First-principles data

Ta3Mo2Fe [#123] was studied in PBEsol, where its shear sound speed (polycrystalline) equals 2.462 km/s and its elastic Debye temperature θD equals 329.7 K.